At the HSE06 level, the Σ11 (77-1)/(-5-57)[1-10] asymmetric tilt grain boundary in diamond-cubic C (remark: from thin grains and few k-points, so it can be tenths of an eV off; the two grains' band edges are offset, which narrows the gap; a lower structure may exist) shows a calculated electronic band gap of 5.25 eV, a highest occupied level relative to the bulk valence band maximum of -0.32 eV and a lowest unoccupied level relative to the bulk conduction band minimum of -0.38 eV.
At the r²SCAN+SOC + Boltzmann transport with a constant mean free path level, PdAsS [P2₁3, cubic] (r2SCAN structure) (remark: the same calculation in r2SCAN missed its lab check; the mean Hall coefficient's sign depends on the scattering that is assumed) shows an initial slope dρ_H/dB of the ordinary Hall resistivity at 295 K (negative if electron-like) of 5.16 ×10⁻¹⁰ m³/C.
According to LAK on r²SCAN geometries, an In atom (neighbours O at 2.12, 2.14, 2.19, 2.20, 2.22 and 2.33 Å; nearest metal In at 3.16 Å; 4.0 Å from the defect) at an O vacancy (charge +1; the missing O was bonded to 2 Ga and 1 Zn; nearest metals Ga at 1.8 Å, Ga at 1.8 Å, Zn at 2.4 Å, Ga at 3.9 Å and In at 3.9 Å) in non-crystalline InGaZnO₄ (remark: a learned potential made the glass; this form is never the stable one in HSE06) has a s-orbital spin population in the atom's PAW sphere of -0.001 electrons, a p contribution to the atom's net spin in its projector augmented-wave (PAW) sphere of -0.001 electrons and a d-orbital spin population in the atom's PAW sphere of 0.000 electrons.
According to optB88-vdW//rev-vdW-DF2, Rh(cyclo[CH2CH2CHCHCH2CHCHCH])Cp adsorbed on Rh(111) (remark: the same calculation in rev-vdW-DF2 missed its lab check; a bond is so stretched that an adsorbate may be little more than its pieces) has a formation energy relative to Rh(s), CH₄(g) and H₂(g) of 11.41 eV.
At the HSE06 level, diffusion of the pair of substitutional Ge and a vacancy on Si sites along the Σ5 (210)[001] symmetric tilt grain boundary in diamond-cubic Si (charge 0) (remark: not checked against measurements) shows a segregation energy with respect to the identical defect in bulk silicon (negative = favourable) of -2.02 eV.
At the r²SCAN-D4//PBE0-D3(BJ) level, the gas-phase reaction Mg(C5Me5)2 → Mg(C5Me5) + C5Me5 (remark: not checked against measurements) shows a DH_298 (bond dissociation enthalpy) of 288.6 kJ mol⁻¹.
According to HSE06 ΔSCF on r²SCAN geometries, an In atom (with a share of the trapped electrons; neighbours O at 2.16, 2.21 and 2.46 Å; nearest metal Ga at 3.00 Å; 1.43 Å from the defect) at an O vacancy (charge 0; the missing O was bonded to 3 In and 1 Ga; nearest metals In at 1.4 Å, Ga at 2.1 Å, In at 2.3 Å, In at 2.6 Å and Zn at 3.3 Å) in amorphous oxide with a metal composition of In:Ga:Zn = 3:2:1 (remark: not checked against measurements; a learned potential made the glass; it may ionize in a larger cell) has an In 3d BE shift vs. mean In BE of the defect-free film of -0.51 eV.
According to r²SCAN+rVV10, the band of the Si-H stretch of SiH bonded to three C (the higher in wavenumber of 2 such; 2 modes per cell) at the reacting site before the step SiH4(g) → SiH3* + H* (at two bonded surface atoms (bare Si and bare C)) on otherwise H-covered 4H-SiC(11-20) (1.1 nm² cell) has a mean bond distance of the stretching bonds of 1.485 angstrom and a Cartesian force constant of the bonded pair projected onto the bond axis of 16.2 eV/Å².
At the a collision-limit estimate on ωB97M(2)//PBE0-D3(BJ) level, the gas-phase reaction [CdBr2]2 → 2 CdBr2 (remark: not checked against measurements) shows a maximum possible log10 k∞ at 200 °C, k∞ in s⁻¹ of 6.4, a maximum possible log10 k∞ at 300 °C, k∞ in s⁻¹ of 8.1 and a maximum possible log10 k∞ at 400 °C, k∞ in s⁻¹ of 9.4.
According to transition-state theory on optB88-vdW//r²SCAN+rVV10 (no better than guessing on published processes), the initial uptake of tetrakis(dimethylamido)hafnium after the inhibitor trimethoxy(propyl)silane (100 Pa; a full layer wherever it stays) on bare W(110) versus hydroxylated monoclinic ZrO2(-111), with 4.5 bridging OH per nm² (precursor at 10 Pa) (remark: r2SCAN+rVV10 missed its lab check on sticking probabilities; first steps on ideal surfaces, not a film's selectivity; this approach missed its lab check on selectivity; uptake on ZrO2 may be too low) has a log10(R_W(110)/R_ZrO₂) for uptake at 150 °C of 35.0.
According to r²SCAN+rVV10, a 6-atom Pt cluster on Ir(111) (lowest form found, unreacted with the surface) (remark: this method missed its lab check; a larger cell may hold a lower, longer shape) has an energy released per atom when isolated adatoms aggregate into the cluster (positive if exothermic) of 0.53 eV, an E_detach (one atom to an isolated adatom) of 1.00 eV, a formation energy per atom relative to the bulk metal of 0.41 eV, a mean adsorption energy per atom relative to free atoms (positive = exothermic) of 5.70 eV, a ΔE of fission into supported clusters of size 4 and 2 of 1.49 eV and a ΔE of fission into supported clusters of size 3 and 3 of 1.22 eV.
According to HSE06 on r²SCAN geometries, an In atom (bonded to 6 O; 3.91 Å from the defect) at an O vacancy (charge 0; the missing O was bonded to 3 Ga; nearest metals Ga at 1.5 Å, Ga at 1.6 Å, Ga at 2.2 Å, Ga at 3.5 Å and Ga at 3.9 Å) in amorphous In-Ga mixed oxide with a molar In-to-Ga ratio of 1:5 (remark: such values missed their lab check, which had only other elements; a learned potential made the glass) has a C_Q(¹¹⁵In) of 137 MHz.
According to DD-RSH-CAM, the Ag interstitial (Agᵢ) in rutile SnO₂ [P4₂/mnm, tetragonal] (remark: a lower state may be missing; a further charge may be stable; this method missed its lab check) has an upper limit of the stable charge-state range of 3 e and a lower limit of the stable charge states of 0.00 e.
At the LC-ωPBE-D3(BJ)/SMD//B3LYP-D4 level, the Ga-P bond-breaking step in wet etching of GaP (modeled by the Ga(OH)₂(H₂O)-PH₂ cluster) by liquid water (2 further explicit waters, in pure water, hydrolysis) (remark: this method missed its lab check; the metal has fewer neighbors than in many solids, so may react far more easily than its film; the metal may hold too few waters; ωB97M-V's barriers on metals are below measured ones) shows an activation free energy at 25 °C (largest rise from the reactants or any earlier minimum) of 56.0 kJ mol⁻¹ and a base-10 logarithm of the per-bond Eyring rate (s⁻¹) in neat water at 25 °C of 3.0.
At the r2SCAN level, the polar o-phase of ZrO₂ (Pca2_1) with Ge substituting 6.25% of the cations and 1.56% of the O sites left vacant without charge compensation (stress-free, one quasi-random Zr30Ge2O63 cell, single domain, axis 1 the long one and 3 along the polarization as counted from fluorite) (remark: not checked against measurements) shows a piezoelectric modulus d33 of -2.4 pm/V, a piezoelectric modulus d31 of -4.4 pm/V, a piezoelectric modulus d32 of -2.9 pm/V, a piezoelectric modulus d15 of -7.4 pm/V, a piezoelectric modulus d24 of 10.8 pm/V and an effective thin-film piezoelectric constant d33,f, clamped in plane, along c of -4.46 pm/V.
At the HSE06 level, oxygen vacancy in amorphous In–Ga–O (In:Ga = 1:1) (mean over 10 sites with 1 In + 2 Ga around the O site, Fermi level at the conduction band minimum, against ½O2) (remark: a learned potential made the glass; not checked against measurements; some of its traps are shallow in r2SCAN, and may ionise in a larger cell) shows a formation energy in charge state 0 of 3.59 eV.
According to r²SCAN+rVV10, a shorted capacitor of polar (Pca21) Hf0.5Zr0.5O2 (111) between Ru(0001) electrodes (6 cation planes thick, ordered alloy, hcp Ru strained to fit the film, abrupt single-domain model, polarization counted from cubic fluorite, with Ta in place of all the outermost cations and 1/2 O added for each outermost cation at its top interface, polarized toward the top interface) (remark: not checked against measurements; the film became distorted at an interface) has a film-center-to-bulk ratio of out-of-plane polarization of 79 %.
At the r²SCAN+rVV10//rev-vdW-DF2 level, the formation of OH* and C* from COH* on the Si-terminated (011) facet of RhSi in the MnP structure (axis convention b < a < c) (remark: not checked against measurements) shows a reaction energy with each species adsorbed separately of -1.04 eV.
According to r2SCAN, Cd_Ga at the (112̄0) prismatic stacking fault in GaN [P6₃mc, hexagonal] (with a shift of 1/2[1-101], charge -1) (remark: not checked against measurements) has a segregation energy at the site closest to the fault plane (negative = bound) of -0.323 eV.
At the ωB97M-V//ωB97X-D3(BJ) level, the polar dissociation of an isolated MoBr₂ molecule to MoBr⁺ and Br⁻ by electron impact (remark: not checked against measurements) shows a thermodynamic energy threshold E_thr at 0 K of 7.94 eV.
At the PBE0-D3(BJ) level, gaseous B(nBu)Cl2 shows a r(B-C) between the central atom and the ligand of 1.556 angstrom, a r(B-Cl) between the central atom and the ligand of 1.753 angstrom, a partial charge on the central B from IAO population analysis of 0.23 e and a Bader partial charge on the B centre of 2.02 e.
According to transition-state theory on ωB97M-V//PBE0-D3(BJ), the gas-phase reaction AlH3(NMe3) + HF → AlH2F(NMe3) + H2 (remark: not checked against measurements; the reactants first form a complex; the barrier from the reactants' complex may be much higher) has a log10(k′/s⁻¹), with k′ the pseudo-first-order rate constant at 100 Pa co-reactant and 200 °C of 3.3, a log10(k′/s⁻¹), with k′ the pseudo-first-order rate constant at 100 Pa co-reactant and 300 °C of 3.3 and a log10(k′/s⁻¹), with k′ the pseudo-first-order rate constant at 100 Pa co-reactant and 400 °C of 3.2.
According to DD-PBE0, an O vacancy in amorphous In-Ga-Zn oxide (In:Ga:Zn = 2:3:1) (174-atom sample no. 6) (remark: a learned potential made the glass; not checked against measurements) has an Ec − E(+2/0), lowest-energy site for each charge state of 0.27 eV.
At the rev-vdW-DF2 level, SiN(C(CH₃)(NCH₃))(CH₃)_ad → Me-amd_ad + Si_ad at the copper (111) surface (Me-amd: N,N'-dimethylacetamidinate) (remark: not checked against measurements) shows a reaction energy with each species adsorbed separately of 0.51 eV.
According to rev-vdW-DF2, dissociation of adsorbed SiHCH₂CHCH₂ into adsorbed SiCH₂CHCH₂ and an adsorbed H atom on Ni-terminated δ-Ni₂Si(100) (axes b < a < c) has a Si-H bond length in the transition state (breaking bond) of 2.71 angstrom, a magnitude of the imaginary frequency at the transition state in the rigid-slab approximation of 241 1/cm, a net Bader charge of the adsorbate at the transition state of 0.04 e and a ZPVE correction to the forward barrier height of -0.05 eV.
According to RPBE//rev-vdW-DF2, SiCl₃OCH₃(ads) → SiCl₂OCH₃(ads) + Cl(ads) on Si-terminated NbSi₂(101̄2) (remark: DFT didn't follow the whole path; the reactant is unbound in this method, so this means little) has an intrinsic activation energy of the surface step, from the adsorbed reactant of 0.89 eV.
According to rev-vdW-DF2 with HSE06 band edges, the Al interstitial (Alᵢ) in 2H-WS₂ [P6₃/mmc, hexagonal] (with the pure elements as reservoirs) (remark: a lower state may be missing; not checked against measurements) has a formation energy with the Fermi level at midgap of 1.84 eV and a defect charge state q (EF at midgap) of 1 e.
According to PBEsol, O substituting for N in a TiN(001)/monoclinic ZrO₂(010)/TiN(001) stack (4.2 Å inside the electrode from interface 1, at a site bonded to 6 Ti, 9.2×10¹³ per cm²) (remark: one site in one model) has a QTAIM atomic charge of O of -1.40 e.
According to r²SCAN+rVV10//rev-vdW-DF2, the fragmentation of adsorbed SiH₂Cl₂ into adsorbed SiH₂Cl and one chlorine adatom on the Si-terminated (111) face of C54 TiSi₂ precovered with titanium at an areal density of 17.6 atoms/nm² (1.36 nm² cell) (remark: the same calculation in rev-vdW-DF2 missed its lab check on clean surfaces' barriers; the program warned about an electronic state; no saddle, as the path falls straight to the products; a reactant or product has no intact minimum; further bonds break past the saddle) has an energy of the highest point on the proposed path relative to the gas-phase reactant of -0.63 eV.
According to HSE06 ΔSCF, a Zn atom (bonded to 4 O at 1.97 to 2.06 Å; 2.5 Å from the defect's centre; 2.1 Å into the amorphous InGaZnO4 from the interface) at interstitial H (charge +1; 0.1 Å into the amorphous InGaZnO4 from the interface) in a stack of simulation model 2 of a non-crystalline SiO₂ layer over non-crystalline InGaZnO₄ (remark: atoms' shifts narrowly missed their lab check; one small model of the interface) has an EB(Zn 2p, with defect) − EB(Zn 2p, same atom without defect) of 0.95 eV.
At the r²SCAN + defect scattering theory level, Co on Al's site in Al3Zr [I4/mmm] (the 4d Al site, D023 structure) (remark: not checked against measurements; it's magnetic in only some functionals) shows a Δρ0,avg/c in the dilute limit of 20.6 μΩ cm per at.%, a dilute-limit defect resistivity per at.% for current along a of 16.0 μΩ cm per at.% and a dilute-limit defect resistivity per at.% for current along c of 29.7 μΩ cm per at.%.
According to RPBE, Rh_2 cluster on the clean TiC(100) surface (unreacted with the surface) (remark: the same calculation in r2SCAN+rVV10 missed its lab check) has an energy of the heaped or upright form less the flat-lying form of 2.81 eV.